r2SCAN+SOC run on AgLa2Mg [Fm-3m] finished: density of states within about 0.2 eV of the Fermi level = 1.153 states/eV per atom, mean Fermi velocity = 3.036 10⁵ m/s
optPBE-vdW run on CsCl-type AlRh, biaxially strained by +2% in the (111) plane finished: density of states within about 0.2 eV of the Fermi level = 0.370 states/eV per atom, mean Fermi velocity = 4.718 10⁵ m/s, energy relative to the unstrained cell = 11.11 meV/atom, mean in-plane stress, positive in tension = 6.663 GPa